First-principles data

HSE06+D3(BJ) run on Li3HTeO4 (P21/m, No. 11), neutral lithium on the tellurium site, 36-atom cell (remark: doubtful) finished: calculated largest E_g near the Fermi energy = 2.496 eV
r2SCAN run on BaScCuTe3 (Cmcm, No. 63), sodium on the barium site, 1 in 6 finished: calculated largest E_g near the Fermi energy = 0.516 eV, calculated HOMO-LUMO energy gap ΔE_HL = 0.000 eV
HSE06 run on AuPO4 (C2/c), Pt substituting for Au, 1 in 6 finished: calculated largest E_g near the Fermi energy = 1.846 eV, calculated HOMO-LUMO energy gap ΔE_HL = 1.846 eV, total magnetization of the cell = 1 Bohr magnetons, largest on-site spin moment = 0.547 Bohr magnetons
HSE06 run on Tl3SCl (C2/m), neutral Tl interstitial, 30-atom cell finished: calculated largest E_g near the Fermi energy = 0.551 eV, calculated HOMO-LUMO energy gap ΔE_HL = 0.000 eV